Computed values

Within HSE, a neutral Cs interstitial in Cs3H2F (P-3m1) (24-atom cell) is found to have a calculated largest eigenvalue gap in the neighborhood of the Fermi level of 3.606 eV, a calculated ε(lowest unoccupied) − ε(highest occupied) of 0.000 eV, a total magnetic moment per cell of 1 μB and a maximum local spin moment of 0.041 μB.